{"compound": "Cu(111) surface carrying 13.7 adsorbed sulfur atoms per nm², with no termination before adsorption", "system": "0.66 nm² supercell", "method": "r2SCAN+rVV10", "remark": "a rebuilt layer, which a real surface needn't reach", "mean Bader charge before the modification (lifted surface Cu bonded to 2 S of the added atoms) [e]": -0.03, "mean Bader charge after the modification (lifted surface Cu bonded to 2 S of the added atoms) [e]": 0.40, "mean length of the intact back bonds to Cu before the modification (lifted surface Cu bonded to 2 S of the added atoms) [Å]": 2.518, "mean length of the intact back bonds to Cu after the modification (lifted surface Cu bonded to 2 S of the added atoms) [Å]": 2.628}
{"compound": "fluorinated rutile SnO2(110) slab (initially 4.7 terminal F nm⁻² and 4.7 μ-F nm⁻²) with 0.8 O nm⁻² exchanged for 2 F each", "system": "1.29 nm² supercell", "method": "r2SCAN+rVV10", "remark": "a rebuilt layer, which a real surface needn't reach; sensitive to the slab's thickness", "mean Bader charge before the modification (surface Sn bonded to 1 F of the added atoms) [e]": 2.65, "mean Bader charge after the modification (surface Sn bonded to 1 F of the added atoms) [e]": 2.68, "mean length of the intact back bonds to O before the modification (surface Sn bonded to 1 F of the added atoms) [Å]": 2.089, "mean length of the intact back bonds to O after the modification (surface Sn bonded to 1 F of the added atoms) [Å]": 2.073}
{"compound": "HCl-modified α-Al2O3(0001) (10.2 molecules/nm² adsorbed on the bare surface)", "system": "1.37 nm² supercell", "method": "r2SCAN+rVV10", "remark": "a rebuilt layer, which a real surface needn't reach", "mean Bader charge before the modification (surface O bonded to 1 H of the added atoms) [e]": -1.71, "mean Bader charge after the modification (surface O bonded to 1 H of the added atoms) [e]": -1.51, "mean length of the intact back bonds to Al before the modification (surface O bonded to 1 H of the added atoms) [Å]": 1.827, "mean length of the intact back bonds to Al after the modification (surface O bonded to 1 H of the added atoms) [Å]": 1.895}
{"compound": "OH-terminated a-SiO2 with 5.5 HCl/nm² adsorbed (rearranged structure)", "system": "1.45 nm² supercell", "method": "r2SCAN+rVV10", "remark": "a rebuilt layer, which a real surface needn't reach; one patch of a glass that a learned potential made", "mean Bader charge before the modification (surface O bonded to 2 H of the added atoms) [e]": -1.56, "mean Bader charge after the modification (surface O bonded to 2 H of the added atoms) [e]": -1.24}
{"compound": "Al(100) surface carrying 6.3 adsorbed oxygen atoms per nm², with no termination before adsorption", "system": "1.27 nm² supercell", "method": "r2SCAN+rVV10", "remark": "a rebuilt layer, which a real surface needn't reach", "mean Bader charge before the modification (surface Al bonded to 1 O of the added atoms) [e]": 0.00, "mean Bader charge after the modification (surface Al bonded to 1 O of the added atoms) [e]": 0.61, "mean length of the intact back bonds to Al before the modification (surface Al bonded to 1 O of the added atoms) [Å]": 2.839, "mean length of the intact back bonds to Al after the modification (surface Al bonded to 1 O of the added atoms) [Å]": 2.987}
{"compound": "AlN(10-10), with one NH2 on each top Al and one H on each top N, after adsorbing 6.5 HF per nm²", "system": "0.93 nm² supercell", "method": "r2SCAN+rVV10", "mean Bader charge before the modification (surface N bonded to 1 H of the added atoms) [e]": -1.55, "mean Bader charge after the modification (surface N bonded to 1 H of the added atoms) [e]": -1.11}
{"compound": "hydroxylated monoclinic HfO2(001), with 7.6 bridging OH per nm², after replacing 5.7 OH per nm² by F", "system": "1.05 nm² cell", "method": "r2SCAN+rVV10", "mean Bader charge before the modification (surface Hf bonded to 1 F of the added atoms) [e]": 2.70, "mean Bader charge after the modification (surface Hf bonded to 1 F of the added atoms) [e]": 2.73, "mean length of the intact back bonds to O before the modification (surface Hf bonded to 1 F of the added atoms) [Å]": 2.123, "mean length of the intact back bonds to O after the modification (surface Hf bonded to 1 F of the added atoms) [Å]": 2.121}
{"compound": "OH-terminated a-InGaZnO4 with 1.7 HCl/nm² adsorbed (rearranged structure)", "system": "1.16 nm² supercell", "method": "r2SCAN+rVV10", "remark": "a rebuilt layer, which a real surface needn't reach; one patch of a glass that a learned potential made", "mean Bader charge before the modification (surface O bonded to 1 H of the added atoms) [e]": -1.25, "mean Bader charge after the modification (surface O bonded to 1 H of the added atoms) [e]": -1.25, "mean length of the intact back bonds to Ga, Zn before the modification (surface O bonded to 1 H of the added atoms) [Å]": 1.846, "mean length of the intact back bonds to Ga, Zn after the modification (surface O bonded to 1 H of the added atoms) [Å]": 1.997}